DFT results

Compound	Symmetry	Functional	Result
yttrium carbide Y3C4	P4/mnc, tetragonal	r2SCAN	elastic constant C11 238 GPa; elastic constant C12 57.7 GPa; elastic constant C13 61.4 GPa; elastic constant C33 238 GPa; elastic constant C44 58.1 GPa; elastic constant C66 90.3 GPa
intermetallic VAl10	Fd-3m, cubic	r2SCAN	elastic constant C11 139 GPa; elastic constant C12 74.6 GPa; elastic constant C44 71.8 GPa